DFT results

Task: estimate the r²SCAN+rVV10 result for the reaction O-Zr(C5H5)(NMe2)2* + O → O-Zr(C5H5)(NMe2)(NMeCH2)* + OH (hydrogen abstraction by a radical; following O-H* + ZrCp(NMe2)3 → O-Zr(C5H5)(NMe2)2* + HNMe2; the grafted Zr is bonded to two O of the surface) on hydroxylated ZrO2 (monoclinic) (-111), 4.5 bridging OH/nm^2 (1.33 nm² slab cell).
Answer: zero-point correction to the reaction energy (from the separated reactants to the separated products) -0.12 eV

Q: What does CCSD(T)//ωB97X-D3(BJ) give for the gas-phase dissociative electron attachment e⁻ + C6H5Cl → C6H4Cl (SMILES Clc1[c]cccc1) + H⁻ (parent molecule: chlorobenzene) (remark: not checked against measurements)?
A: The thermochemical threshold energy at 0 K is 4.16 eV.

Task: estimate the optB88-vdW//rev-vdW-DF2 result for MoO2Br2 adsorbed on Mo(321) (remark: the same calculation in rev-vdW-DF2 missed its lab check on binding energies; some starts fell apart, so it may be short-lived).
Answer: harmonic free energy of adsorption at 10 Pa (200 °C) -4.95 eV, harmonic free energy of adsorption at 10 Pa (300 °C) -4.66 eV and harmonic free energy of adsorption at 10 Pa (400 °C) -4.38 eV

Q: What does HSE06 hybrid DFT give for interstitial H in amorphous In-Ga oxide (In:Ga = 1:5) (32 sampled sites that can trap electrons, Fermi level at the conduction band minimum) (remark: a learned potential made the glass)?
A: The share of sites whose stable charge is +1 is 94 % and the share of sites whose stable charge is -1 is 6 %.